BaPbBO$_3$Br (space group P3) | optB88-vdW (remark: doubtful: the cell and its end members may not have kept one structure) | excess enthalpy over a mechanical mixture of P321 Pb$_2$BO$_3$Br and P321 Ba$_2$BO$_3$Br -31.54 meV atom⁻¹